According to BLYP, Pb3SnTi2O9 (Cm) (+1% uniaxial deformation along [010], cell otherwise fixed) has a hole effective mass (harmonic mean over directions) of 0.644 m_0.
At the DFT (PBEsol) level, Cd3HgZnSe5 (Cm) (Cm-ordered, unlike-pair fraction 67%) shows an E_f of -0.51 eV/atom.
At the PET-OMAD-S (machine-learned potential) level, RbLi2CuS2 (P-6m2) shows an E_f of -0.34 eV/atom.
At the DFT (PBEsol) level, gallium phosphide (GaP) (R-3m) (ε_biax = +3.6% in the (0001) plane, all other strains zero) (remark: doubtful) shows a total (electronic + ionic) dielectric constant of 14.9. Experimentally, unstrained GaP (zincblende, F-43m) has a static permittivity of 11.1 (298 K).
According to r2SCAN meta-GGA, In2Ga3Sb3N8 (Pm) has a calculated lowest direct bandgap of 1.073 eV.
According to LAK, thortveitite-type magnesium pyrophosphate has a m_e* of 0.46 m_0.
At the PBE+D3(BJ) level, WMoP2I2 (P-6m2) shows a theoretical density of 8.473 g cm⁻³, an average nearest-neighbor distance ⟨d_NN⟩ of 2.611 angstrom, a length of lattice vector a of 3.328 angstrom, a lattice parameter c of 12.17 angstrom and a mean I-site bond distance (CN = 3) of 2.797 angstrom.
According to DFT (PBE), WMoCo6 (P-6m2) ([11-20] axis strained uniaxially by -1%) has a length of lattice vector a of 5.102 angstrom, a lattice parameter c of 4.096 angstrom, a theoretical density of 11.47 g cm⁻³, an average nearest-neighbor distance ⟨d_NN⟩ of 2.481 angstrom, a minimum distance from Co to its nearest neighbors of 2.452 angstrom and a maximum distance from Co to its first-shell neighbors of 2.630 angstrom.
At the PET-OMat-S (machine-learned potential) level, MnFe3Pd2Pt2 (P4mm) ([001] axis strained uniaxially by -1.2%) shows a cell volume per atom of 14.1 Å3/atom.
At the r2SCAN meta-GGA level, HfZrN2 (P4/mmm) (-0.8% biaxial strain in the (001) plane) shows a D(E) averaged from about 0.2 eV below to about 0.2 eV above E_F of 0.302 states/eV per atom, a ⟨v_F⟩ of 10.31 10⁵ m/s, an elastic strain energy of 3.239 meV/atom and a ⟨σ_∥⟩ (tension positive) of -5.436 GPa.
At the r2SCAN meta-GGA level, Si3C2Sn (P3m1) shows a cell volume per atom of 15.8 Å3/atom.
According to PET-OMAD-S (machine-learned potential), PbFCl-type zirconium oxysulfide (remark: without LO-TO splitting) has a maximum zone-center phonon frequency (no LO-TO splitting) of 567 cm-1.